First-principles data

Task: estimate the HSE06 result for a neutral Al-on-Ti antisite (16-fold site) in Ti6Al7 (space group R-3m) (52-atom cell, Ti-rich) (remark: doubtful: it includes the strain energy of another functional's geometry).
Answer: E_f 2.1 eV

Task: estimate the PBEsol result for a neutral Sc-on-Y antisite (Sc_Y) (site 3 of 4) in Y4ScSe7 (space group No. 8) (36-atom cell, chemical potentials of the pure elements).
Answer: E_f 0.8 eV

Q: What does r2SCAN+rVV10 give for a neutral Se-on-S antisite (Se_S) (site 1 of 2) in Cd3Zn3S4Se2 (space group No. 1) (36-atom cell, chemical potentials of the pure elements) (remark: doubtful: it includes the strain energy of another functional's geometry)?
A: The E_f is 0.3 eV.

Task: estimate the LDA result for a neutral P interstitial in In2GaAlP4 (space group Pm) (32-atom cell, from the pure elements) (remark: doubtful: it includes the strain energy of another functional's geometry).
Answer: E_f 2.7 eV